Calculated properties

| Compound | System | Functional | Remark | Result |
|---|---|---|---|---|
| reaction Ru(CH2CHCHCH2)(PhEt)* → Ru(cyclo[C(CHCH3)CHCHCHCHCH])(CH2CHCHCH2)* + H* on Ru(0001) precovered with 7.5 H per nm² | 1.59 nm² cell, PhEt: ethylbenzene | optB88-vdW//rev-vdW-DF2 | the same calculation in rev-vdW-DF2 missed its lab check on clean surfaces' barriers | activation barrier from the adsorbed reactant 0.46 eV; energy of the transition state relative to the gas-phase reactant -2.58 eV; energy of the transition state less that on the clean surface, both relative to the gas 0.16 eV |
| the reaction CH3C(CH2)(CH3)NH2* → CH3C(CH)(CH3)NH2* + H* on Mo(110) | - | optB88-vdW//rev-vdW-DF2 | the same calculation in rev-vdW-DF2 missed its lab check | activation barrier from the adsorbed reactant 0.53 eV |